bare Rh(111), reaction NMe2* + H* → HNMe2 (ligand's removal by adsorbed hydrogen; following HNMe2 → NMe2* + H*), 0.99 nm² cell
functional: r2SCAN+rVV10
remark: r2SCAN+rVV10's magnetism here may be an artefact
H-N distance at the transition state (a bond that the reaction forms): 1.64 Å
H-Rh distance at the transition state (a bond that the reaction breaks, shortest of 3): 1.89 Å
H-Rh distance at the transition state (a bond that the reaction breaks, longest of 3): 2.12 Å
N-Rh distance at the transition state (a bond that the reaction breaks, shorter of two): 2.01 Å
N-Rh distance at the transition state (a bond that the reaction breaks, longer of two): 3.66 Å
lower bound on the transition state's imaginary frequency: 1029 cm-1

CH2NC* → CHNC* + H* step on the Ni-terminated δ-Ni2Si(100) slab (axes b < a < c)
functional: r2SCAN+rVV10//rev-vdW-DF2
remark: the same calculation in rev-vdW-DF2 missed its lab check
activation barrier from the adsorbed reactant: 0.83 eV